BaFeRhP2 (space group I-4m2); GGA-PBEsol (remark: without LO-TO splitting); highest-frequency Γ mode without LO–TO splitting 405 1/cm
ZrWNb2N4 (space group P3m1); OFR2; formation enthalpy -1.2 eV/atom
SnGe3S4 (space group Pm), +1.2% biaxial strain parallel to (001); rVV10; E(ε) − E(0) 1.698 meV/atom; average in-plane stress (σxx + σyy)/2 (tensile > 0) 0.949 GPa
AgZn2AlS4 (space group I-42m); SevenNet-l3i5+D3(BJ) (machine-learned potential); formation enthalpy -0.8 eV/atom
CaLaPdCu (space group F-43m); vdW-DF-C09; formation enthalpy -0.4 eV/atom
CaCuNiP2 (space group I-4m2); optB88-vdW; cell volume per atom 15 Å3/atom
CdZn2Se3 (space group P3m1); HISS; calculated energy band gap 2.3 eV
MgCd2ZnS4 (space group Pm); GGA-PBEsol; bulk modulus B 63 GPa
Ca3Mg2Al (space group P4/mmm); PET-MAD-S 1.6 (machine-learned potential); cell volume per atom 30 Å3/atom
NiAs-type ScTe (space group P63/mmc), +2% biaxial strain parallel to (11-20); r2SCAN meta-GGA; calculated energy band gap 0.0 eV
TiGaAl2 (space group I4/mmm); GGA-PBEsol (remark: without LO-TO splitting); highest-frequency Γ mode without LO–TO splitting 352 1/cm
Mg2Cd3S5 (space group R3m), +1.5% biaxial strain parallel to (0001); GGA-PBEsol; cell volume per atom 24 Å3/atom
Cd2HfSnO6 (space group R3), +3% (0001) biaxial strain, out-of-plane dimension fixed; r2SCAN meta-GGA; mean distance to the closest neighbouring atom 2.130 Å; distance from cadmium to the closest atom in its first coordination shell 2.283 Å; distance from cadmium to the furthest atom in its first coordination sphere 2.296 Å
K2CdBrCl3 (space group Cm); LAK (remark: doubtful: it includes the strain energy of another functional's geometry); formation enthalpy -1.9 eV/atom
HfNi5 (space group Cmmm), +3% biaxial strain in the (100) plane, other dimensions held; PET-OMAD-S (machine-learned potential); lowest zone-center optical phonon frequency (negative if imaginary) 119.3 1/cm
CsIrSe2 (space group P63/mmc), fixed CsIrS2 cell; r2SCAN meta-GGA; mean distance to the closest neighbouring atom 2.677 Å; average of the 3 shortest interatomic distances from the Se site 2.476 Å